crystal	symmetry	case	method	remark	result
Pca2_1 HfO2 (001) slab in vacuum (6 cation layers)	-	polar axis along c, 1×2 cell, F⁻ adsorption on the positive face and F-for-O substitution on the negative face, 1 of each per 52 Å² cell	r2SCAN+rVV10	not checked against measurements; includes the effect of the field from its faces' net charge	surface excess energy per unit area, averaged over the top and bottom surfaces and referenced to the crystal and free HF and H2O at 0 K 1.846 J m⁻²; energy measured from bulk monoclinic (P21/c) and reservoirs of free HF and H2O at 0 K 547.9 meV per cation
gaseous W(NtBu)⁺	-	quartet, cation of: (tert-butylimido)tungsten	r2SCAN-D4//ωB97X-D3(BJ)	the doublet is spin-contaminated, so the true gap may differ much	electronic energy of the doublet relative to the quartet 0.45 eV
an extra Mo atom in amorphous Al2O3	-	charge 0, mean over cells' lowest sites	r²SCAN	a learned potential made the glass	Bader partial charge of molybdenum 0.47 e; net spin magnetization 3.5 Bohr magnetons
methyl-terminated amorphous SiO2 with residual OH (2.8 Si-CH3 and 1.4 OH per nm²), a model of SiOCH	-	inhibitor layer of FC6H4NH2 (bound by FC6H4NH2 → C6H5NF* + H*, opening a bond of the surface), 1.45 nm² of surface per supercell	ωB97M-V//r2SCAN+rVV10	r2SCAN+rVV10 missed its lab check on layers' densities and losses; one patch of a glass that a learned potential made; the slab may have a lower form; this layer may not form	coverage at saturation, defined by site exhaustion or by further molecules gaining over 0.7 eV less than the first 3.4 molecules per nm²
OH-terminated wz-CoO(0001), 5.7 bridge-bonded OH per nm², a model for cobalt's native oxide	-	reaction MoOF4 → MoOF3* + F*, 1.40 nm² of surface per supercell	optB88-vdW//r2SCAN+rVV10	r2SCAN+rVV10 missed its lab check on barriers; a higher saddle may lie on the way; includes a rearrangement of the surface; other bonds change too; this method nearly closes the oxide's gap	surface reaction barrier starting from the adsorbed state 0.66 eV
wurtzite Al0.83Sc0.17N with Gd on 8.33% of the cation sites	-	stress-free, one quasi-random Al36Sc8Gd4N48 cell	r2SCAN+rVV10	-	ρ 3.950 g cm⁻³; effective polar phonon frequency for E ⊥ c 603 1/cm; effective polar phonon frequency along c 505 1/cm
interstitial H near the interface of Al2O3 on GaN(0001)	-	5.1 Å into the GaN from interface 2, the N face, (000-1), of GaN against Al2O3, bonded to 1 N at charge +1, bonded to 3 Ga at charge -1	TASK	one site in one model; the same calculation in HSE06 missed its lab check	Fermi level position above the GaN VBM where the stable charge state changes between +1 and -1 2.42 eV
a-In–Ga–Zn–O with cation ratio In:Ga:Zn = 5:1:3	-	Zn atom (bonded to 4 O; to 5 O without the defect; 3.99 Å from the defect) at an O vacancy (charge 0; the missing O was bonded to 2 In, 1 Ga and 1 Zn; nearest metals Ga at 1.7 Å, Zn at 1.7 Å, In at 2.5 Å, In at 3.0 Å and Ga at 3.5 Å)	LAK on r2SCAN geometries	such values missed their lab check; a learned potential made the glass	⁶⁷Zn quadrupole coupling constant (C_Q) 19.0 MHz
ordered Hf0.5Zr0.5O2	Pc	Zr vacancy next to a F dopant on an O site, chemically ordered alloy, most stable configuration at every charge state	HSE	its two charges lie on unlike sites or axes; not checked against measurements	defect level E(-1/-3) − Ev, hydrostatic strain with ΔV/V₀ = -1.5% 1.746 eV; defect level E(-1/-3) − Ev, hydrostatic strain with ΔV/V₀ = +1.5% 1.701 eV; ε(-1/-3) − E_VBM at -2% biaxial (001) strain 1.788 eV; ε(-1/-3) − E_VBM at +2% biaxial (001) strain 1.660 eV; (-1/-3) charge transition level above the VBM at -1% strain under uniaxial stress along [100] 1.743 eV; (-1/-3) charge transition level above the VBM at +1% strain under uniaxial stress along [100] 1.704 eV
SiMe4 adsorbed on bare α-Al2O3(0001)	-	coverage 0.73 per nm², intact	r2SCAN+rVV10	not checked against measurements	ΔE_ads (negative means binding) -0.80 eV
AbBcBbA BcCaCcB-stacked bilayer WSi2N4 with parallel layer orientation	-	planes listed from the bottom, A/B/C for anions, vertical displacement field given as D/ε0, positive values point upward, coordinates frozen, lower vacuum potential subtracted from upper, not counting the external field's own drop	DFT-LDA	not checked against measurements	electrostatic potential step at D/ε0 = 2 V/nm 3228.8 mV
TiOF⁻ + F dissociation channel of electron attachment to an isolated TiOF2 molecule	-	-	B2GP-PLYP-D3(BJ)//ωB97X-D3(BJ)	not checked against measurements; a ground state's spin is unsure	0 K thermochemical threshold energy 5.10 eV